Computed values

Crystal & Symmetry & Functional & Formation energy [eV atom⁻¹] \\
\hline
MgNiRh2B & P2/m & DFT-r2SCAN & -0.44 \\
Cs2Sn2O3 & R-3m & r2SCAN+rVV10 & -1.61 \\
Li3LuO3 & P21/m & HSEsol & -2.56 \\
Tl2CuFeCl6 & No. 14 & r2SCAN+U+rVV10 & -1.05 \\